rev-vdW-DF2 run on orthorhombic tin monosulfide (space group #62) finished: electron band mass = 0.19 m_0; vs lab value: electron mass = 0.45 m_e (density-of-states, approximate)